Calculated properties

Hf<sub>4</sub>NiAs (No. 97) by r2SCAN -> compression modulus 143 GPa
GaGeSbO<sub>6</sub> (No. 102) by r²SCAN+U -> compression modulus 228 GPa